Simulation summary

## bilayer of H-MoSTe (Te-Mo-S from the bottom) on H-MoSTe (S-Mo-Te from the bottom) sliding from AbA BaB to AbA CbC stacking, sites lettered from the bottom, anions in capitals
rev-vdW-DF2 results
remark: not checked against measurements
lattice parameter fixed to that of the isolated monolayer: 3.342 Å